Computed values

W(110), with half a layer of O in threefold hollows (2×1) versus amorphous HfO2 with 6.7 OH per nm², initial uptake of tetrakis(dimethylamido)hafnium with no inhibitor, precursor at 10 Pa by transition-state theory on r2SCAN+rVV10 (no better than guessing on published processes) (remark: this method missed its lab check on sticking probabilities; first steps on ideal surfaces, not a film's selectivity; one patch of a glass that a learned potential made; this approach missed its lab check on selectivity; uptake on O-covered W may be too high) → log10 of the uptake rate on O-covered W over that on HfO2 (150 °C) 0.0, log10 of the uptake rate on O-covered W over that on HfO2 (250 °C) 0.0, log10 of the uptake rate on O-covered W over that on HfO2 (350 °C) 0.0